BaAl2Se2S2 (space group Cccm, #66), at T = 600 K; r²SCAN+rVV10; cutoff frequency for 50% of the phonon heat transport in 100 nm grains 51 cm^-1; cutoff frequency for 90% of the phonon heat transport in 100 nm grains 169 cm^-1
SrSc2O4 (space group Fd-3m); DFT (r2SCAN); Frohlich constant for electrons 2.80; conduction-band polaron binding energy 210 meV; electron polaron mass 1.7 m_0; hole Fröhlich coupling constant 3.80; binding energy E_pol of a hole polaron 289 meV; hole polaron effective mass 4.1 m_0